DFT results

Formula	Space group	Theory	Elastic shear modulus [GPa]	Young modulus [GPa]
Co3Pt2O7	P3	DFT (r2SCAN)	106	276
Zr4Mn7Be	P-3m1	DFT (r2SCAN)	73	167
NaCr5C9Se8	C2/m	DFT-PBEsol	31	76
NaFe4Sb12	P1	DFT (r2SCAN)	22	56
NbMoO5F	Pm	r2SCAN+rVV10	47.6	113
ScVN2	R-3m	DFT (r2SCAN)	181	435
SrSnN2	R-3m	r2SCAN+rVV10	83	209
TaSi2N4	P63/mmc	DFT (r2SCAN)	81.2	195